TiPtSe3Te (P3m1), neutral Se vacancy (site 1 of 3), 24-atom cell by rVV10 (remark: doubtful: the average over energy may be far from the value at the Fermi level itself, and can even change the other way) => density of states within about 0.4 eV of the Fermi energy 0.597 states/eV per atom
Sc4CoNi3 (P4/mmm), Al substituting for Ni (site 2 of 2), 1 in 12 by DFT (r2SCAN) => density of states within about 0.4 eV of the Fermi energy 0.590 states/eV per atom, spin polarization P close to the Fermi level 5.04 %, maximum spin magnetic moment on a single atom 1.349 μB
TiVCSi (Pmm2), neutral V-on-Ti antisite (12-fold site), 32-atom cell by DFT-LDA => density of states within about 0.4 eV of the Fermi energy 0.670 states/eV per atom
Ag6InGa8 (R-3), Ga_Ag[0] defect, 30-atom cell by DFT (PBEsol) => density of states within about 0.4 eV of the Fermi energy 0.293 states/eV per atom
cubic Pt3Al by MS0 => density of states within about 0.4 eV of the Fermi energy 0.525 states/eV per atom
TaW3Se6Te2 (P-6m2), V_W[0] defect (next to 6 Se), 36-atom cell by hybrid DFT (HSE06) => density of states within about 0.4 eV of the Fermi energy 0.418 states/eV per atom
Hf4AuC2S (P-6m2), B substituting for C, 1 in 8 by r2SCAN+SOC => density of states within about 0.4 eV of the Fermi energy 0.412 states/eV per atom
NbV2Ga2 (C2/m) by hybrid DFT (HSE06) => density of states within about 0.4 eV of the Fermi energy 0.424 states/eV per atom
SrPdP (P213), Co_Pd defect, 1 in 8 by DFT (r2SCAN) => density of states within about 0.4 eV of the Fermi energy 0.391 states/eV per atom
HfGe (Fm-3m), O_i[0] defect, 32-atom cell by DFT (PBEsol) => density of states within about 0.4 eV of the Fermi energy 0.276 states/eV per atom
Ir6Zn5Ge (Cmmm), V_Zn[0] defect (site 3 of 3), 36-atom cell by r2SCAN+SOC => density of states within about 0.4 eV of the Fermi energy 0.599 states/eV per atom
Sc5ZrP6 (C2/m), Zr_Sc[0] defect (site 2 of 3), 36-atom cell by DFT (PBEsol) => density of states within about 0.4 eV of the Fermi energy 0.239 states/eV per atom
LaRu2Si2N (I4/mmm), Ge_Si defect, 10% Ge by HISS => density of states within about 0.4 eV of the Fermi energy 0.151 states/eV per atom
MnFe3PdNi (Pm), Au_Pd defect, 1 in 6 by DFT (PBEsol) (remark: doubtful: the cell isn't fully relaxed) => density of states within about 0.4 eV of the Fermi energy 1.038 states/eV per atom, spin polarization P close to the Fermi level -12.89 %, M_tot per cell 33.33 μB, maximum spin magnetic moment on a single atom 2.542 μB
In7AsSb6 (R3m), V_In[0] defect (site 7 of 7), 42-atom cell by r2SCAN+D3(BJ) => density of states within about 0.4 eV of the Fermi energy 0.229 states/eV per atom
Ti2NbAl9 (Immm), N_i[0] defect, 36-atom cell by mBEEF => density of states within about 0.4 eV of the Fermi energy 0.303 states/eV per atom
Pt2Al3 (P-3m1), Zn_Pt defect, 8.33% Zn by r2SCAN+SOC => density of states within about 0.4 eV of the Fermi energy 0.174 states/eV per atom
Ti6Rh7Al16 (Fm-3m), Co_Rh defect (site 1 of 2), 1 in 7 by BEEF-vdW => density of states within about 0.4 eV of the Fermi energy 0.612 states/eV per atom
Sc3CoAg2 (Cmmm) by DFT (PBEsol) => density of states within about 0.4 eV of the Fermi energy 0.775 states/eV per atom
MgMoF6 (P-31c), vanadium replacing Mo, 1 in 6 by DFT (PBEsol) => density of states within about 0.4 eV of the Fermi energy 0.511 states/eV per atom, maximum spin magnetic moment on a single atom 1.216 μB
Pd7In3 (C2/m) by vdW-DF-C09 => density of states within about 0.4 eV of the Fermi energy 0.340 states/eV per atom
La3Pd4 (R-3) by hybrid DFT (HSE06) => density of states within about 0.4 eV of the Fermi energy 0.508 states/eV per atom
SrIrSi3 (Fmm2) by DFT-LDA => density of states within about 0.4 eV of the Fermi energy 0.375 states/eV per atom
NiGaSn (F-43m) by DFT (PBEsol) => density of states within about 0.4 eV of the Fermi energy 0.355 states/eV per atom